DFT results

## Zn₇MgHg₂Se₂Te₈ (space group Cm)
PET-OMat-S (machine-learned potential) results
formation energy from the elements: -0.5 eV/atom

## Mo₂NbTiN₄ (space group P6̄m2)
BEEF-vdW results
remark: doubtful: it includes the strain energy of another functional's geometry
formation energy from the elements: -0.8 eV/atom

## Cd₃MgS₂Se₂ (space group R3m)
r²SCAN+D3(BJ)-ATM results
remark: doubtful: it includes the strain energy of another functional's geometry
formation energy from the elements: -1.0 eV/atom

## Ge₅S₂Se₂Te (space group R3m)
GGA-PBEsol results
formation energy from the elements: -0.2 eV/atom